Relaxed structures from a DFT study of As on In's site near the interface of HfO2 on In-terminated InAs(001)

They can include metastable forms and reference structures, such as a clean host or a free molecule. Learned potentials proposed many of the starting structures, and made any amorphous part.

A periodic cell (As41H2Hf42In47O95), relaxed in HSE06:
227
Lattice="12.2171 0 0 0 12.2171 0 -0.5656 0.4822 28.2393" pbc="T T T"
O 0.91 0.729 0.048
In 5.902 3.275 0.23
In 12.055 2.755 0.256
In 8.602 6.884 0.41
In 9.3 11.883 0.456
In 2.861 0.081 0.769
In 2.737 6.537 0.778
As 10.64 7.969 1.625
As 1.21 4.628 1.737
As 7.375 4.897 1.73
As 10.382 1.605 1.85
As 7.355 10.78 1.792
As 4.565 1.668 1.93
As 4.516 8.026 1.888
As 1.298 10.671 2.067
In 11.879 6.223 3.204
In 2.9 3.228 3.262
In 8.858 3.278 3.271
In 9.006 9.278 3.268
In 5.967 0.1 3.441
In 11.993 0.128 3.386
In 5.882 6.322 3.381
In 2.882 9.243 3.551
As 1.358 1.703 4.817
As 10.434 4.728 4.828
As 7.456 1.709 4.889
As 4.346 4.755 4.871
As 1.232 7.648 4.883
As 7.47 7.815 4.87
As 10.436 10.834 4.88
As 4.419 10.838 4.985
In 12.048 3.237 6.322
In 2.842 0.185 6.395
In 8.973 0.172 6.413
In 5.888 3.227 6.374
As 2.821 6.262 6.399
In 8.946 6.261 6.384
In 11.996 9.293 6.359
In 5.958 9.305 6.46
As 4.348 1.726 7.919
As 10.549 1.699 7.885
As 1.312 4.817 7.917
As 7.397 4.768 7.908
As 4.369 7.762 7.937
As 10.476 7.783 7.91
As 1.35 10.803 7.878
As 7.481 10.848 7.982
In 9.003 3.256 9.346
In 5.869 0.164 9.407
In 2.85 3.277 9.445
In -0.183 12.319 9.387
In 5.895 6.281 9.484
In 12.005 6.349 9.495
In 2.878 9.314 9.459
In 8.996 9.272 9.503
As 7.458 1.726 10.807
As 1.285 1.694 10.888
As 4.311 4.833 11.021
As 10.425 4.809 10.957
As 7.422 7.776 11.048
As 10.651 10.715 10.979
As 4.422 10.819 10.976
As 1.34 7.848 11.051
In 8.955 12.278 12.18
In 5.995 3.305 12.326
In 11.931 3.203 12.377
In 2.825 12.373 12.368
In 2.793 6.343 12.648
In 8.938 6.282 12.614
In 5.955 9.344 12.599
In -0.017 9.363 12.765
As 4.492 1.682 13.672
As 10.233 1.695 13.73
As 7.711 10.824 13.922
As 1.24 4.604 14.011
As 7.348 4.695 14.13
As 10.583 7.671 14.176
As 4.3 7.957 14.179
As 1.516 11.07 14.228
In 5.99 12.367 15.125
In 3.083 3.178 15.229
In 11.824 0.43 15.304
In 8.539 2.736 15.495
In 11.53 5.555 15.516
In 5.594 6.092 15.488
In 9.397 9.483 15.667
In 3.234 9.731 15.945
O 11.069 10.805 16.032
O 10.098 4.14 16.113
O 3.919 4.911 16.058
O 5.142 10.828 16.222
O 6.683 1.7 16.437
O 2.699 1.732 16.594
O -0.156 1.976 16.792
H 8.227 9.31 16.915
O 9.409 1.726 17.187
O 1.576 9.279 17.303
O 5.627 6.336 17.635
O 10.916 8.355 17.59
O 11.789 5.379 17.686
O 8.441 6.543 17.658
Hf -0.273 10.114 17.732
Hf 10.712 3.233 17.822
O 4.129 9.067 17.805
Hf 1.451 1.695 18.027
Hf 3.87 5.305 18.068
Hf 5.679 10.374 18.179
Hf 5.846 1.828 18.274
O 4.701 3.374 18.308
O 0.793 11.948 18.304
O 2.284 3.935 18.55
Hf 10.243 6.728 18.503
O 7.536 11.403 18.518
O 4.916 12.3 18.494
O 10.118 10.904 18.604
O 2.297 6.553 18.688
Hf 9.08 0.505 18.796
Hf 7.086 6.817 18.991
O 6.914 8.894 18.984
O 9.749 4.593 19.141
Hf 2.579 8.691 19.079
O 0.112 3.096 19.197
O 7.559 2.037 19.264
Hf 0.774 5.169 19.437
O 10.033 2.128 19.64
O 2.613 1.319 19.671
O 0.468 9.617 19.67
Hf 8.639 9.971 19.719
O 2.901 10.604 19.756
O 9.018 7.789 19.861
O 4.358 5.14 20.041
O 11.754 6.861 19.977
O 7.242 5.088 20.078
Hf 3.485 3.235 20.221
O 4.329 7.934 20.188
O 5.339 10.47 20.238
Hf 8.469 3.512 20.317
O 5.058 1.904 20.419
Hf 1.215 11.497 20.402
Hf 4.234 12.142 20.456
O 11.734 12.531 20.589
O 9.006 11.853 20.729
O 2.142 4.911 20.984
Hf 11.532 2.384 21.105
O 1.831 7.864 21.101
O 10.216 9.541 21.234
Hf -0.065 8.423 21.264
O -0.291 4.542 21.393
Hf 3.457 6.524 21.412
O 6.874 7.318 21.468
Hf 5.609 8.919 21.498
O 7.667 9.776 21.694
O 1.212 2.528 21.843
O 2.636 12.184 21.816
O 5.794 12.357 21.908
O 6.966 3.301 22.023
O 9.72 3.252 21.98
O 8.874 5.868 22.047
Hf 8.869 7.967 22.011
Hf 10.563 11.517 22.084
O 0.387 10.449 22.166
O 3.724 2.911 22.265
Hf 6.899 5.318 22.327
O 4.994 5.626 22.512
Hf 5.506 1.972 22.595
O 11.157 1.177 22.704
O 10.852 7.459 22.652
Hf 10.555 5.102 22.808
O 4.22 8.068 22.776
Hf 1.412 4.471 22.875
Hf 2.317 1.461 23.224
O 5.577 10.111 23.233
Hf 7.138 11.418 23.172
O 2.723 5.895 23.301
O 9.023 12.255 23.412
O 0.077 5.632 23.828
Hf 9.829 1.946 23.992
O 8.599 8.071 23.972
O 4.082 1.062 24.09
O 6.695 1.073 24.087
O 11.074 3.52 24.13
O 10.835 10.631 24.051
O 1.008 0.427 24.347
O 1.879 3.172 24.316
O 6.864 5.35 24.339
Hf 4.512 6.16 24.421
Hf 0.713 10.599 24.381
Hf 4.255 9.262 24.558
O 9.825 5.748 24.679
O 0.374 8.595 24.709
O 2.736 10.588 24.708
Hf 10.584 7.835 24.803
O 8.378 3.025 24.897
O 7.745 10.542 24.97
O 5.751 7.825 25.058
O 3.18 7.658 25.263
O 4.124 4.554 25.407
O 10.634 0.947 25.528
Hf 11.576 4.816 25.715
Hf 7.471 8.583 25.723
Hf 9.603 11.206 25.662
Hf 8.251 4.877 25.882
Hf 7 1.824 25.957
O 9.688 9.135 26.04
Hf 3.9 12.257 25.997
Hf 1.339 7.377 26.11
O 5.024 10.434 26.063
O 1.365 5.346 26.186
O 11.526 6.824 26.244
Hf 0.348 1.009 26.298
Hf 2.539 3.68 26.285
O 0.226 11.117 26.329
O 2.423 1.456 26.465
O 0.257 3.128 26.581
O 8.083 6.759 26.619
O 8.22 0.495 26.659
O 5.281 1.244 26.683
O 6.899 3.64 26.973
O 10.026 4.349 26.962
H 2.878 6.719 27.428
O 6.904 8.896 27.661
O 10.086 11.173 27.676
O 0.991 8.451 27.758
O 3.493 11.496 27.86
O 3.397 4.058 27.976
In -0.399 10.031 28.19
In 5.17 10.112 28.218

A periodic cell (As81H4Hf84In95O190, charge +2), relaxed in HSE06:
454
Lattice="12.2171 12.2171 0 -12.2171 12.2171 0 -0.5656 0.4822 28.2393" pbc="T T T"
O -11.354 12.974 0.041
O 0.907 12.932 0.059
In -0.225 2.754 0.209
In -0.185 14.991 0.248
In -6.326 15.517 0.202
In 5.901 15.506 0.205
In -3.599 6.886 0.419
In 9.307 11.893 0.445
In -3.635 19.109 0.423
In -2.909 11.891 0.455
In 2.865 12.316 0.748
In -9.346 12.39 0.706
In 2.728 6.545 0.764
In 2.731 18.752 0.768
As -1.572 20.169 1.616
As 1.193 4.635 1.701
As -4.854 4.911 1.727
As -1.551 7.971 1.653
As 1.203 16.851 1.736
As 4.517 8.04 1.846
As -4.853 10.802 1.801
As 7.366 10.798 1.792
As -4.894 17.13 1.766
As -7.702 8.027 1.865
As -1.835 13.827 1.861
As 10.372 13.83 1.86
As 4.56 13.906 1.923
As -7.652 13.951 1.966
As 1.339 22.942 2.009
As 1.299 10.668 2.075
In -0.341 6.171 3.2
In 9.031 9.293 3.242
In -0.322 18.449 3.213
In 2.811 3.235 3.259
In -3.211 9.287 3.271
In 11.994 12.327 3.346
In -3.362 15.51 3.27
In 2.894 15.462 3.256
In 8.839 15.501 3.253
In -6.341 6.341 3.369
In 5.869 6.407 3.385
In -6.257 12.334 3.439
In -0.215 12.357 3.388
In 5.991 12.359 3.418
In 2.974 9.312 3.515
In 2.889 21.499 3.496
As 1.349 1.671 4.814
As -1.805 4.732 4.831
As 1.351 13.936 4.817
As -1.774 16.941 4.824
As 4.338 17.004 4.849
As 1.273 19.899 4.828
As 4.252 4.85 4.937
As 1.379 7.636 4.908
As -4.747 7.822 4.86
As 7.507 7.817 4.863
As -1.76 10.826 4.883
As 10.447 10.835 4.874
As -4.785 13.956 4.894
As 7.455 13.951 4.902
As -7.794 10.841 4.967
As 4.436 10.9 4.983
In -0.196 3.207 6.264
In -0.186 15.442 6.345
In -0.199 21.496 6.334
In -3.298 6.265 6.387
As 2.814 6.26 6.405
In -6.261 9.307 6.446
In -0.207 9.301 6.402
In 5.977 9.324 6.373
In -9.376 12.373 6.391
In -3.259 12.382 6.421
In 2.839 12.445 6.398
In 8.97 12.384 6.401
In -6.339 15.446 6.438
In 5.865 15.471 6.367
In -3.239 18.475 6.385
In 2.803 18.467 6.415
As 1.366 4.83 7.849
As 4.287 7.709 7.822
As -1.665 1.704 7.886
As -1.746 7.78 7.899
As 1.343 10.837 7.875
As -7.874 13.915 7.921
As -1.69 13.901 7.887
As 4.343 13.964 7.926
As -4.803 16.987 7.907
As 7.384 16.988 7.912
As -1.717 19.995 7.903
As 4.373 19.994 7.905
As 1.346 23.007 7.875
As -4.742 10.834 7.975
As 7.463 10.825 7.973
As 1.272 16.972 7.953
In -3.235 3.247 9.34
In 2.801 9.304 9.446
In -0.209 12.325 9.409
In -6.341 12.359 9.419
In 5.862 12.386 9.387
In -3.219 15.452 9.367
In -0.187 24.52 9.379
In 2.886 3.252 9.46
In 5.865 6.221 9.464
In -0.214 6.376 9.491
In -3.229 9.27 9.509
In 2.815 15.473 9.474
In -0.217 18.529 9.501
In 5.863 18.501 9.475
In -3.211 21.476 9.484
In 2.876 21.512 9.454
As -4.768 13.928 10.817
As 7.453 13.926 10.804
As 1.273 1.698 10.87
As -1.777 4.796 10.925
As 4.422 10.774 10.921
As 1.274 13.883 10.916
As 4.295 4.828 11.036
As -4.81 7.77 11.033
As -1.577 10.704 10.986
As -7.802 10.803 10.97
As -1.809 17.016 10.965
As 4.295 17.044 11.018
As -4.836 19.992 10.994
As 1.327 20.053 11.041
As -1.578 22.928 10.971
As 1.324 7.837 11.065
In -3.276 12.262 12.203
In 8.938 12.259 12.192
In -6.225 15.507 12.337
In 5.98 15.509 12.315
In -0.287 3.202 12.381
In 2.823 12.323 12.36
In -9.397 12.364 12.361
In -0.289 15.419 12.391
In -3.283 6.276 12.594
In -6.266 9.337 12.608
In 5.949 9.335 12.594
In -3.317 18.491 12.593
In 2.786 18.561 12.647
In 2.784 6.344 12.676
In -0.042 9.361 12.784
In -0.028 21.569 12.755
As -7.732 13.884 13.671
As -1.992 13.911 13.732
As 4.491 13.863 13.652
As 10.227 13.91 13.72
As -4.503 10.791 13.939
As 7.718 10.779 13.928
As 1.242 4.595 14.018
As 1.247 16.818 14.016
As -4.876 16.905 14.129
As 7.35 16.897 14.109
As -1.645 7.656 14.173
As -7.923 7.95 14.182
As 4.297 7.957 14.184
As 1.505 11.048 14.232
As -10.718 11.058 14.215
As -1.652 19.872 14.152
In 6.001 12.346 15.117
In -6.222 12.355 15.124
In -9.126 15.387 15.236
In 3.092 15.375 15.217
In -0.402 0.43 15.303
In -0.404 12.647 15.311
In -0.691 5.546 15.52
In -3.685 14.941 15.502
In 8.535 14.945 15.495
In -0.697 17.758 15.508
In -6.623 18.305 15.494
In 5.599 18.298 15.482
In -2.799 9.445 15.718
In -2.783 21.641 15.727
In -8.983 9.727 15.948
In 3.231 9.729 15.957
O -1.144 10.8 16.036
O 3.93 17.107 16.049
O -1.143 23.018 16.034
O -2.125 4.134 16.112
O 3.915 4.909 16.058
O -2.131 16.351 16.114
O -7.082 10.826 16.225
O 5.139 10.821 16.223
O -5.535 13.916 16.431
O 6.681 13.908 16.426
O -9.517 13.943 16.597
O 2.701 13.94 16.59
O -0.156 1.974 16.789
O -0.155 14.195 16.79
H -4.018 9.316 16.922
H 8.19 9.33 16.911
O -2.805 13.934 17.189
O 9.41 13.936 17.184
O 1.573 9.275 17.31
O 1.576 21.496 17.302
O 5.627 6.333 17.635
O -1.32 8.359 17.572
O 5.629 18.546 17.628
O -1.326 20.579 17.56
O -0.43 5.379 17.684
O -3.778 6.546 17.656
Hf -0.268 10.119 17.74
O -0.432 17.596 17.679
O -3.778 18.764 17.654
Hf -0.264 22.34 17.736
Hf -1.507 3.23 17.823
O -8.086 9.061 17.806
O 4.128 9.062 17.809
Hf -1.508 15.448 17.825
Hf -10.767 13.912 18.028
Hf 1.453 13.915 18.024
Hf 3.869 5.304 18.071
Hf 3.871 17.513 18.06
Hf -6.539 10.372 18.182
Hf 5.679 10.37 18.181
O -11.427 11.946 18.301
O 0.789 11.948 18.302
Hf -6.371 14.043 18.274
Hf 5.845 14.039 18.267
O -7.517 15.589 18.307
O 4.701 15.585 18.307
Hf -1.977 6.728 18.504
O -4.682 11.402 18.523
O 7.535 11.401 18.522
O -7.3 12.298 18.495
O 4.914 12.295 18.493
O 2.284 16.147 18.546
Hf -1.976 18.943 18.497
O 2.284 3.932 18.552
O -2.101 10.9 18.609
O 10.117 10.9 18.605
O 2.295 6.549 18.69
O 2.299 18.765 18.68
Hf -3.138 12.72 18.801
Hf 9.079 12.719 18.796
Hf -5.135 6.816 18.988
O -5.305 8.892 18.99
O 6.912 8.891 18.992
Hf -5.131 19.032 18.992
O -2.471 4.593 19.138
Hf 2.579 8.687 19.087
O -2.471 16.813 19.139
Hf 2.582 20.903 19.081
O 0.111 3.095 19.195
O 0.111 15.315 19.196
O -4.657 14.255 19.262
O 7.559 14.254 19.257
Hf 0.774 5.169 19.437
Hf 0.777 17.387 19.431
O -2.185 2.127 19.638
O -2.185 14.347 19.641
O 0.465 9.618 19.675
Hf -3.581 9.97 19.724
Hf 8.638 9.97 19.722
O -9.609 13.53 19.674
O 2.608 13.532 19.672
O 0.467 21.833 19.67
O -9.315 10.602 19.755
O 2.899 10.603 19.759
O -3.199 7.788 19.864
O -3.197 20.003 19.86
O 4.358 5.137 20.044
O -0.463 6.864 19.974
O 4.357 17.355 20.036
O -0.461 19.082 19.965
O -4.974 5.09 20.081
O -4.975 17.305 20.082
O -7.888 7.933 20.192
O 4.328 7.931 20.191
O -6.877 10.469 20.242
O 5.337 10.468 20.239
Hf -8.731 15.449 20.221
Hf 3.486 15.45 20.219
Hf -3.748 15.729 20.318
Hf 8.468 15.726 20.314
Hf -10.998 11.496 20.404
Hf 1.215 11.501 20.404
O -7.158 14.12 20.419
O 5.057 14.119 20.417
Hf -7.98 12.14 20.457
Hf 4.234 12.14 20.455
O -0.486 12.532 20.59
O 11.736 12.53 20.587
O -3.213 11.853 20.735
O 9.006 11.853 20.731
O 2.142 4.909 20.987
O 2.141 17.127 20.982
Hf -0.683 2.381 21.103
O 1.831 7.861 21.105
Hf -0.685 14.6 21.106
O 1.832 20.077 21.099
O -2.002 9.54 21.24
O -1.999 21.756 21.236
Hf -0.065 8.422 21.266
Hf -0.063 20.637 21.262
O -0.291 4.542 21.391
Hf 3.458 6.521 21.417
O -0.293 16.762 21.394
Hf 3.459 18.737 21.412
O -5.344 7.319 21.474
Hf -6.608 8.918 21.503
Hf 5.61 8.917 21.498
O -5.342 19.534 21.471
O -4.551 9.776 21.701
O 7.669 9.775 21.696
O 1.213 2.528 21.845
O -9.576 12.179 21.82
O 2.636 12.185 21.819
O 1.21 14.747 21.845
O -6.422 12.358 21.915
O 5.794 12.357 21.908
O -2.497 3.248 21.98
Hf -3.349 7.967 22.015
O -5.248 15.517 22.027
O -2.496 15.466 21.984
O 6.969 15.518 22.021
Hf -3.347 20.182 22.011
O -3.342 5.869 22.052
Hf -1.654 11.517 22.087
Hf 10.565 11.515 22.083
O -3.341 18.084 22.051
O 0.388 10.453 22.17
O 0.392 22.667 22.168
Hf -5.318 5.318 22.32
O -8.491 15.122 22.266
O 3.723 15.125 22.263
Hf -5.317 17.535 22.327
O -7.221 17.839 22.518
O 4.994 17.837 22.515
Hf -6.707 14.19 22.598
Hf 5.507 14.19 22.59
O -1.055 1.174 22.705
O -1.365 7.458 22.655
O -1.057 13.393 22.709
O -1.363 19.674 22.651
Hf -1.659 5.103 22.805
O -7.992 8.064 22.785
O 4.223 8.065 22.781
Hf -1.661 17.318 22.811
Hf 1.415 4.467 22.876
Hf 1.412 16.689 22.875
O -6.639 10.112 23.24
O 5.578 10.112 23.231
Hf -5.078 11.417 23.174
Hf 7.139 11.417 23.166
Hf -9.893 13.676 23.219
Hf 2.317 13.681 23.22
O 2.726 5.89 23.309
O 2.723 18.111 23.303
O -3.192 12.253 23.422
O 9.025 12.252 23.415
O 0.081 5.633 23.826
O 0.077 17.849 23.831
O -3.616 8.072 23.981
Hf -2.387 14.164 23.993
Hf 9.825 14.168 23.979
O -3.615 20.284 23.976
O -1.141 3.522 24.127
O -1.381 10.628 24.056
O -8.138 13.284 24.107
O -5.521 13.292 24.095
O 4.081 13.281 24.095
O 6.698 13.294 24.084
O -1.143 15.738 24.136
O -1.377 22.847 24.052
O 1.89 3.168 24.321
O -5.346 5.356 24.341
O 1.88 15.39 24.32
O -5.349 17.57 24.345
Hf 4.517 6.162 24.426
Hf 0.717 10.604 24.374
O 1.016 12.649 24.359
O -11.197 12.651 24.357
Hf 4.513 18.381 24.422
Hf 0.72 22.819 24.377
Hf -7.958 9.263 24.565
Hf 4.26 9.265 24.556
O -2.388 5.748 24.683
O 0.379 8.598 24.705
O -9.477 10.59 24.721
O 2.738 10.588 24.711
O -2.391 17.966 24.687
O 0.379 20.816 24.708
Hf -1.631 7.841 24.803
Hf -1.627 20.056 24.8
O -3.835 15.244 24.91
O 8.382 15.246 24.9
O -4.47 10.541 24.977
O 7.745 10.54 24.969
O -6.463 7.829 25.074
O 5.755 7.831 25.064
O 3.187 7.661 25.268
O 3.183 19.876 25.265
O -8.087 16.781 25.431
O 4.128 16.776 25.416
O -1.583 13.164 25.534
O 10.627 13.17 25.524
Hf -0.632 4.822 25.706
Hf -4.739 8.584 25.73
Hf 7.48 8.582 25.721
Hf -2.613 11.205 25.662
Hf 9.602 11.205 25.653
Hf -0.637 17.034 25.716
Hf -3.971 4.884 25.869
Hf -3.965 17.101 25.88
O -2.523 9.137 26.048
Hf -8.307 12.26 26.006
Hf 3.9 12.267 25.989
Hf -5.214 14.045 25.962
Hf 6.999 14.044 25.952
O -2.527 21.352 26.039
Hf 1.343 7.385 26.099
O -7.19 10.441 26.075
O 5.03 10.451 26.056
Hf 1.34 19.597 26.107
O 1.372 5.356 26.181
O -0.686 6.829 26.242
O 1.366 17.564 26.187
O -0.688 19.044 26.242
Hf 2.534 3.685 26.284
O 0.229 11.117 26.332
Hf -11.885 13.23 26.288
Hf 0.346 13.228 26.301
Hf 2.54 15.901 26.285
O 0.226 23.341 26.327
O -9.797 13.663 26.523
O 2.424 13.674 26.488
O 0.269 3.139 26.567
O -4.124 6.759 26.634
O 0.257 15.344 26.591
O -4.144 18.973 26.642
O -3.998 12.712 26.667
O 8.217 12.714 26.658
O -6.939 13.486 26.691
O 5.28 13.47 26.685
O -2.175 4.341 26.97
O -5.316 15.866 26.986
O 6.9 15.863 26.969
O -2.182 16.568 26.977
H 2.889 6.716 27.431
H 2.879 18.934 27.425
O -5.288 8.905 27.679
O 6.909 8.91 27.665
O -2.127 11.17 27.686
O 10.085 11.173 27.672
O 0.995 8.454 27.758
O 0.991 20.67 27.757
O -8.687 11.529 27.89
O 3.5 11.499 27.865
O -8.844 16.274 27.991
O 3.39 16.283 27.982
In -0.388 10.039 28.174
In -7.035 10.117 28.226
In 5.196 10.148 28.198
In -0.393 22.256 28.177
